First-principles data

Q: What does GGA-PBEsol give for monoclinic MnCrB₂ (space group P2/c) (superlattice period 2 + 2)?
A: The average nearest-neighbor distance around Cr (CN = 7) is 2.157 Å and the average nearest-neighbor distance around Mn (CN = 7) is 2.141 Å.